DFT results

Task: estimate the r²SCAN result for CeDyS3 (Pnma, orthorhombic).
Answer: magnetic moment at the cerium sites with the 4f moments of dysprosium omitted 0.97 Bohr magnetons

Q: What does r²SCAN+rVV10 give for K4CeDy3S8 (R-3m, rhombohedral)?
A: The magnetic moment at the cerium sites with the 4f moments of dysprosium omitted is 0.99 Bohr magnetons.

Task: estimate the r²SCAN+rVV10 result for Rb2Ce2DyS6 (C2/m).
Answer: magnetic moment at the cerium sites with the 4f moments of dysprosium omitted 0.56 Bohr magnetons